First-principles data

compound; system; method; remark; result
gas-phase reaction MoO2Br2 + Si(O)(OSiH3)2 → MoO2(OSiBr(OSiH3)2)Br; "second reactant: a molecular model of a silanone, which is an Si=O; surface modeled: silica"; ωB97M-V//ωB97X-D3(BJ); not checked against measurements; "enthalpy change of the reaction at 298 K -271.7 kJ mol⁻¹; ΔG_rxn (100 °C, 1 bar) -203.8 kJ mol⁻¹; ΔG_rxn (200 °C, 1 bar) -184.7 kJ mol⁻¹; ΔG_rxn (300 °C, 1 bar) -165.6 kJ mol⁻¹; ΔG_rxn (400 °C, 1 bar) -146.7 kJ mol⁻¹"
gas-phase reaction Co(iPr-amd)2 → Co(iPr-amd)(CH3) + CH3CH(CH3)NCNCH(CH3)CH3; iPr-amd: N,N'-diisopropylacetamidinate; ωB97M(2)//PBE0-D3(BJ); not checked against measurements; reaction enthalpy ΔrH at T = 298 K 247.4 kJ mol⁻¹
the gas-phase protolysis WCl6 + HN(CH3)2 → W(N(CH3)2)Cl5 + HCl; -; r²SCAN-D4//ωB97X-D3(BJ); the same calculation in ωB97M-V missed its lab check on transition metals' reaction enthalpies; enthalpy change of the reaction at 298 K -31.5 kJ mol⁻¹
gas-phase reaction TiCl3(NEtMe) → TiHCl3 + MeN=CHMe; -; PBE0-D3(BJ); not checked against measurements; "reaction enthalpy ΔHr at T = 298 K 227.3 kJ mol⁻¹; entropy of reaction, ΔS_rxn (T = 298 K, P = 1 bar) 167 J/(mol K)"
gas-phase reaction Ta(NtBu)(NMe2)3 + H2 → Ta(NtBu)H(NMe2)2 + HNMe2; -; ωB97M(2)//PBE0-D3(BJ); not checked against measurements; reaction enthalpy ΔHr at T = 298 K 84.0 kJ mol⁻¹
gas-phase reaction RuOF4 → RuF4 + O; -; ωB97M-V//PBE0-D3(BJ); not checked against measurements; reaction enthalpy ΔrH at T = 298 K 316.7 kJ mol⁻¹
vapor-phase oxidative addition (OA) step MoCl4 + CH3OH → MoH(CH3O)Cl4; -; PW6B95-D3(BJ)//ωB97X-D3(BJ); the same calculation in ωB97M-V missed its lab check on transition metals' reaction enthalpies; enthalpy change of the reaction at 298 K 104.0 kJ mol⁻¹
gas-phase reaction SbH2(iPr) → SbH3 + propene; -; ωB97M(2)//PBE0-D3(BJ); not checked against measurements; reaction enthalpy ΔHr at T = 298 K 92.3 kJ mol⁻¹
gas-phase reaction Ir(EtCp)(cod) + H2O → Ir(OH)(cod) + EtCpH; cod: 1,5-cyclooctadiene; CCSD(T)//PBE0-D3(BJ); not checked against measurements; reaction enthalpy ΔHr at T = 298 K 217.6 kJ mol⁻¹
gas-phase reaction BiH2(NEt2) → BiH + HNEt2; -; PBE0-D3(BJ); "not checked against measurements; spin-orbit coupling is treated only roughly"; "reaction enthalpy ΔHr at T = 298 K -25.6 kJ mol⁻¹; entropy of reaction, ΔS_rxn (T = 298 K, P = 1 bar) 140 J/(mol K)"
gas-phase addition of SiH2Cl2 to MoO2I2 to form MoO(SiH2ClO)ClI2; -; CCSD(T)//ωB97X-D3(BJ); not checked against measurements; enthalpy change of the reaction at 298 K -6.0 kJ mol⁻¹
gas-phase reaction W(O)HF3 → WOF2 + HF; -; r²SCAN-D4//PBE0-D3(BJ); not checked against measurements; reaction enthalpy ΔHr at T = 298 K 224.3 kJ mol⁻¹
gas-phase reaction WOF → WO + F; -; r²SCAN+rVV10//PBE0-D3(BJ); "spin-orbit coupling is treated only roughly; a ground state's spin is unsure"; reaction enthalpy ΔrH at T = 298 K 614.8 kJ mol⁻¹
the gas-phase reaction TaEtCl4 → TaHCl4 + C2H4; -; r²SCAN-D4//PBE0-D3(BJ); not checked against measurements; reaction enthalpy ΔHr at T = 298 K 129.5 kJ mol⁻¹
the gas-phase reaction RuCl3 + SiH4 → RuHCl2 + SiH3Cl; -; CCSD(T)//PBE0-D3(BJ); "not checked against measurements; the program warned about an electronic state"; reaction enthalpy ΔHr at T = 298 K -88.1 kJ mol⁻¹
the gas-phase reaction Al(N(CH3)2)2(CH3O) → Al(N(CH3)2)(CH3O) + N(CH3)2; -; ωB97M(2)//PBE0-D3(BJ); not checked against measurements; reaction enthalpy ΔrH at T = 298 K 381.6 kJ mol⁻¹
gas-phase reaction Ru(acac)2(CO)2 + H2 → RuH(acac)(CO)2 + Hacac; acac: acetylacetonato; ωB97M(2)//PBE0-D3(BJ); not checked against measurements; reaction enthalpy ΔHr at T = 298 K 70.0 kJ mol⁻¹
the gas-phase reaction Cr(acac)3 + H2O → Cr(OH)(acac)2 + Hacac; acac: acetylacetonato; ωB97M-V//PBE0-D3(BJ); not checked against measurements; "reaction enthalpy ΔHr at T = 298 K 133.8 kJ mol⁻¹; reaction free energy at 298 K and 1 bar 112 kJ mol⁻¹; reaction free energy at 500 K and 1 bar 96 kJ mol⁻¹; reaction free energy at 700 K and 1 bar 80 kJ mol⁻¹"
gas-phase reaction CuO → Cu + O; -; ωB97M(2)//PBE0-D3(BJ); not checked against measurements; reaction enthalpy ΔrH at T = 298 K 283.6 kJ mol⁻¹
the gas-phase reaction Ta(OEt)5 + NH3 → Ta(NH2)(OEt)4 + EtOH; -; ωB97M-V//PBE0-D3(BJ); not checked against measurements; "reaction enthalpy ΔHr at T = 298 K 49.7 kJ mol⁻¹; reaction free energy at 298 K and 1 bar 41 kJ mol⁻¹; reaction free energy at 500 K and 1 bar 33 kJ mol⁻¹; reaction free energy at 700 K and 1 bar 24 kJ mol⁻¹"
gas-phase ligand exchange Ru(EtCp)2 + AlH3 → RuH(EtCp) + AlH2(EtCp); -; r²SCAN-D4//ωB97X-D3(BJ); not checked against measurements; enthalpy change of the reaction at 298 K 267.8 kJ mol⁻¹
gas-phase reaction cyclo[C(CCH)CHCHCHCHCH] → cyclo[C(CCH)CHCCHCHCH] + H; -; ωB97M-V//PBE0-D3(BJ); -; reaction enthalpy ΔrH at T = 298 K 475.3 kJ mol⁻¹
gas-phase abstraction Ru(PhEt)(chd) + CH3 → Ru(cyclo[CH2CHCHCHCHCH])(PhEt) + CH4; PhEt: ethylbenzene, chd: 1,3-cyclohexadiene; PW6B95-D3(BJ)//ωB97X-D3(BJ); the same calculation in ωB97M-V missed its lab check on transition metals' reaction enthalpies; enthalpy change of the reaction at 298 K -91.6 kJ mol⁻¹
gas-phase ligand substitution of IrF6 with SiH3N(CH3)2, giving Ir(N(CH3)2)F5 and releasing SiH3F; -; r²SCAN-D4//ωB97X-D3(BJ); "not checked against measurements; spin-contaminated; strong spin-orbit coupling is left out"; enthalpy change of the reaction at 298 K -226.7 kJ mol⁻¹